{"formula": "K2SnTe2", "sg": "Cmc21", "xc": "G0W0 with spin-orbit coupling", "theoretical electronic band gap [eV]": 2.07}